Computed values

[r²SCAN] Ga3AlN3As in Pm, +2.4% biaxial strain in the (001) plane: distance from arsenic to the furthest atom in its first coordination sphere = 2.373 Å, out-of-plane strain ε⊥ for the (001) orientation = -1.587 %
[r²SCAN] Al3AsSb2 in Imm2, at 3 GPa: distance from arsenic to the furthest atom in its first coordination sphere = 2.475 Å, dilatation ΔV/V = -4.337 %